Computed values

We ran revPBE on Hf3TiO8 (space group P2/m) (remark: doubtful: it includes the strain energy of another functional's geometry) and found that its formation energy is -3.3 eV/atom.